First-principles data

Compound & Case & Functional & Remark & Initial-state O 1s binding energy relative to the average for oxygen in the defect-free film [eV] & Change in the atom's initial-state O 1s binding energy on introducing the defect [eV] \\
\hline
low-density amorphous structure of InGaZnO$_4$ at 5.24 grams per cubic centimetre & O atom (bonded to 2 In, 1 Ga and 1 Zn; 2.73 Å from the defect) at an O vacancy with one H 3.1 Å away (charge -1; as H on metal; the missing O was bonded to 1 In, 2 Ga and 1 Zn; the metals nearest to the vacant site are Zn at 1.6 Å, In at 2.0 Å, Ga at 2.3 Å, In at 3.2 Å and Ga at 3.4 Å) & DFT-r2SCAN & not checked against measurements; a learned potential made the glass; it may ionize in a larger cell; metals trap two of the electrons, and in HSE06 such forms are almost never as stable as charge +1; without the cell's charged background, about 0.2 eV higher per unit of positive charge; with the core hole its sign may differ & 0.12 & 0.15 \\
amorphous InGaZnO_x (In/Ga/Zn molar ratio 3/2/1) & O atom (bonded to 1 In and 2 Ga; 2.64 Å from the defect) at an O vacancy with one H 2.4 Å away (charge -1; as H on metal; the missing O was bonded to 1 In, 1 Ga and 2 Zn; the metals nearest to the vacant site are In at 1.7 Å, In at 1.9 Å, Ga at 2.5 Å, In at 2.5 Å and In at 3.4 Å) & DFT-r2SCAN & not checked against measurements; a learned potential made the glass; it may ionize in a larger cell; metals trap two of the electrons, and in HSE06 such forms are almost never as stable as charge +1; without the cell's charged background, about 0.2 eV higher per unit of positive charge; with the core hole its sign may differ & 0.25 & 0.19 \\